Simulation summary

## initially bare Mo(110), then modified (added N: 3.6 per nm²), recoil ejection of Mo from the surface, kick along the outward normal to the Mo atom, which has 10 Mo-Mo and 1 Mo-N bonds to the surface and lies 1.08 Å below the highest atom, 0.84 nm² cell at 0 K
r2SCAN molecular dynamics results
remark: this method missed its lab check on differences between elements' cohesive energies; it probably has to squeeze past another atom; from the kinematics of one elastic head-on hit from behind, so not a sputtering threshold
minimum He ion energy needed to transfer the threshold recoil energy: 72.8 eV
minimum Ne ion energy needed to transfer the threshold recoil energy: 19.5 eV
minimum Ar ion energy needed to transfer the threshold recoil energy: 13.5 eV
minimum Kr ion energy needed to transfer the threshold recoil energy: 11.2 eV
minimum Xe ion energy needed to transfer the threshold recoil energy: 11.5 eV
minimum electron kinetic energy needed to reach the recoil threshold: 361 keV